First-principles data

Crystal	Theory	Remark	Thermodynamic threshold energy at 0 K [eV]
the gas-phase dissociative ionization e⁻ + BH2(CO) → BH2 + CO⁺ + 2 e⁻	PBE0-D3(BJ)//ωB97X-D3(BJ)	not checked against measurements	16.54
the gas-phase dissociative ionization e⁻ + PdI2 → PdI + I⁺ + 2 e⁻	PBE0-D3(BJ)//ωB97X-D3(BJ)	not checked against measurements; includes a large, rough spin-orbit shift	11.98
NCl⁺ + H + 2e⁻ channel in electron ionization of gaseous NHCl	r²SCAN-D4//ωB97X-D3(BJ)	not checked against measurements	14.21
the gas-phase dissociative electron attachment e⁻ + ZrO2 → ZrO + O⁻	B2GP-PLYP-D3(BJ)//ωB97X-D3(BJ)	not checked against measurements; a ground state's spin is unsure	5.15
gas-phase ion-pair formation e⁻ + Mo(NtBu)Me2 → Mo(NtBu)Me⁺ + CH3⁻ + e⁻	ωB97M-V//ωB97X-D3(BJ)	not checked against measurements	8.99
the gas-phase ion-pair formation e⁻ + As(vinyl)2 → As(vinyl)⁻ + C2H3⁺ + e⁻	PBE0-D3(BJ)//ωB97X-D3(BJ)	not checked against measurements	10.74
gas-phase DEA pathway from Si(OH)2 to the fragment anion OH⁻ and its neutral counterpart Si(OH)	B2GP-PLYP-D3(BJ)//ωB97X-D3(BJ)	not checked against measurements	3.58
gas-phase dissociative electron attachment e⁻ + SnCl3(NHtBu) → SnCl2(NHtBu)⁻ + Cl	r²SCAN-D4//ωB97X-D3(BJ)	not checked against measurements	0.27
the gas-phase dissociative ionization e⁻ + GeCl(NH2)2 → Ge(NH2)2⁺ + Cl + 2 e⁻	r²SCAN-D4//ωB97X-D3(BJ)	not checked against measurements	10.71
gas-phase dissociative ionization e⁻ + SiH3(vinyl) → SiH3⁺ + C2H3 + 2 e⁻	PBE0-D3(BJ)//ωB97X-D3(BJ)	not checked against measurements	12.16
gas-phase dissociative ionization e⁻ + GeH2MeCl → GeH2Me + Cl⁺ + 2 e⁻	ωB97M-V//ωB97X-D3(BJ)	not checked against measurements	17.23
gas-phase dissociative electron attachment e⁻ + GaMe2(iPr) → GaMe(iPr)⁻ + CH3	ωB97M-V//ωB97X-D3(BJ)	not checked against measurements	2.15
ZrH⁺ + Cl + 2e⁻ channel in electron ionization of gaseous ZrHCl	ωB97M-V//ωB97X-D3(BJ)	not checked against measurements	11.69
formation of the Ta(OH)3⁺/O⁻ ion pair in electron collisions with free TaO(OH)3 molecules	ωB97M-V//ωB97X-D3(BJ)	not checked against measurements	12.78
the gas-phase dissociative electron attachment e⁻ + ZnMe(NHtBu) → ZnMe⁻ + NHtBu	PBE0-D3(BJ)//ωB97X-D3(BJ)	not checked against measurements	2.46
gas-phase electron-impact dissociative ionization MoCl3(NH2) + e⁻ → NH2⁺ + MoCl3 + 2e⁻	r²SCAN-D4//ωB97X-D3(BJ)	not checked against measurements	14.20